First-principles data

LaSc2In2 (P4/mbm) by r2SCAN → C$_{abs}$/V of a small sphere in water (400–700 nm) 17 μm²/μm³, C$_{abs}$/V of a small sphere in water (700–1350 nm) 5.8 μm²/μm³
Y$_5$RhPd$_2$ (Pbam) by r2SCAN → C$_{abs}$/V of a small sphere in water (400–700 nm) 22 μm²/μm³, C$_{abs}$/V of a small sphere in water (700–1350 nm) 6.0 μm²/μm³
BaNiGa3 (I4mm) by r2SCAN → C$_{abs}$/V of a small sphere in water (400–700 nm) 20 μm²/μm³, C$_{abs}$/V of a small sphere in water (700–1350 nm) 4.9 μm²/μm³
HfTiRh$_2$ (P4/mmm) by r2SCAN → C$_{abs}$/V of a small sphere in water (400–700 nm) 13 μm²/μm³, C$_{abs}$/V of a small sphere in water (700–1350 nm) 4.8 μm²/μm³
Ac$_4$AgO$_7$ (C2/m) by r2SCAN → C$_{abs}$/V of a small sphere in water (400–700 nm) 3.2 μm²/μm³, C$_{abs}$/V of a small sphere in water (700–1350 nm) 9.7 μm²/μm³
cubic Laves phase CeAl$_2$ by r2SCAN → C$_{abs}$/V of a small sphere in water (400–700 nm) 14 μm²/μm³, C$_{abs}$/V of a small sphere in water (700–1350 nm) 4.7 μm²/μm³
CrRh$_3$S$_4$ (P$\bar{4}$3m) by r2SCAN → C$_{abs}$/V of a small sphere in water (400–700 nm) 17 μm²/μm³, C$_{abs}$/V of a small sphere in water (700–1350 nm) 5.7 μm²/μm³
Sc$_3$Ag$_2$Sn (Cmmm) by r2SCAN → C$_{abs}$/V of a small sphere in water (400–700 nm) 20 μm²/μm³, C$_{abs}$/V of a small sphere in water (700–1350 nm) 8.3 μm²/μm³
HfIrGa (Pnma) by r2SCAN → C$_{abs}$/V of a small sphere in water (400–700 nm) 13 μm²/μm³, C$_{abs}$/V of a small sphere in water (700–1350 nm) 5.5 μm²/μm³
Ti2Ni2Sn (P4/mbm) by r2SCAN → C$_{abs}$/V of a small sphere in water (400–700 nm) 12 μm²/μm³, C$_{abs}$/V of a small sphere in water (700–1350 nm) 3.9 μm²/μm³
Nb$_2$PdGa (P4/mmm) by r2SCAN → C$_{abs}$/V of a small sphere in water (400–700 nm) 15 μm²/μm³, C$_{abs}$/V of a small sphere in water (700–1350 nm) 3.9 μm²/μm³
Sc$_8$GeSe$_4$S$_3$ (R$\bar{3}$m) by r2SCAN → C$_{abs}$/V of a small sphere in water (400–700 nm) 25 μm²/μm³, C$_{abs}$/V of a small sphere in water (700–1350 nm) 15 μm²/μm³
HfTi5C6 (C2/m) by r2SCAN → C$_{abs}$/V of a small sphere in water (400–700 nm) 12 μm²/μm³, C$_{abs}$/V of a small sphere in water (700–1350 nm) 5.9 μm²/μm³
NbRhIrPt (Pmmm) by r2SCAN → C$_{abs}$/V of a small sphere in water (400–700 nm) 6.0 μm²/μm³, C$_{abs}$/V of a small sphere in water (700–1350 nm) 2.7 μm²/μm³
WBe$_{22}$ (Fd$\bar{3}$m) by r2SCAN → C$_{abs}$/V of a small sphere in water (400–700 nm) 13 μm²/μm³, C$_{abs}$/V of a small sphere in water (700–1350 nm) 4.4 μm²/μm³
Y$_4$IrAg (F$\bar{4}$3m) by r2SCAN → C$_{abs}$/V of a small sphere in water (400–700 nm) 16 μm²/μm³, C$_{abs}$/V of a small sphere in water (700–1350 nm) 5.4 μm²/μm³
FeCoNi$_2$ (Cmmm) by r2SCAN → C$_{abs}$/V of a small sphere in water (400–700 nm) 13 μm²/μm³, C$_{abs}$/V of a small sphere in water (700–1350 nm) 4.3 μm²/μm³
Ca$_2$AgAu$_7$ (P$\bar{4}$m2) by r2SCAN → C$_{abs}$/V of a small sphere in water (400–700 nm) 27 μm²/μm³, C$_{abs}$/V of a small sphere in water (700–1350 nm) 6.2 μm²/μm³
ZrPd$_2$Au (I4/mmm) by r2SCAN → C$_{abs}$/V of a small sphere in water (400–700 nm) 9.7 μm²/μm³, C$_{abs}$/V of a small sphere in water (700–1350 nm) 3.6 μm²/μm³
Sr$_4$In$_2$N (I4$_1$/amd) by r2SCAN → C$_{abs}$/V of a small sphere in water (400–700 nm) 20 μm²/μm³, C$_{abs}$/V of a small sphere in water (700–1350 nm) 4.6 μm²/μm³
La$_4$PdN (C2/c) by r2SCAN → C$_{abs}$/V of a small sphere in water (400–700 nm) 28 μm²/μm³, C$_{abs}$/V of a small sphere in water (700–1350 nm) 6.0 μm²/μm³
Rh$_2$ZrSb (P6$_3$/mmc) by r2SCAN → C$_{abs}$/V of a small sphere in water (400–700 nm) 9.6 μm²/μm³, C$_{abs}$/V of a small sphere in water (700–1350 nm) 5.1 μm²/μm³
ZrMoB$_3$ (Cmcm) by r2SCAN → C$_{abs}$/V of a small sphere in water (400–700 nm) 13 μm²/μm³, C$_{abs}$/V of a small sphere in water (700–1350 nm) 4.5 μm²/μm³
ScMg2Pd5 (I4/mmm) by r2SCAN → C$_{abs}$/V of a small sphere in water (400–700 nm) 14 μm²/μm³, C$_{abs}$/V of a small sphere in water (700–1350 nm) 6.4 μm²/μm³